compound	case	method	longest Al-C bond length within the adsorbate [Å]	C-C bond length within the adsorbate [Å]
Al(C2H5)3 adsorbed on Al/Sc-terminated Al3Sc(111) precovered with 6.9 Cl per nm²	1.16 nm² cell	rev-vdW-DF2	2.00	1.53